Computed values

Task: estimate the r2SCAN+rVV10 result for an F atom (in F2Ge; bonded to Ge; one of 2 alike) of the adsorbed product of the step O-H* + O-GeF3* → (O)2GeF2* + HF (earlier: GeF4 binds at O-H and loses F as HF) on amorphous SiO2 bearing 4.1 OH groups per square nanometer (coverage 0.69 per nm²) (remark: one small patch, and a learned potential made the glass; the surface is metastable, as it has a lower form; the product may have lower forms).
Answer: bond length F-Ge 1.69 Å and height above the adsorbate-free surface's top heavy atom 2.0 Å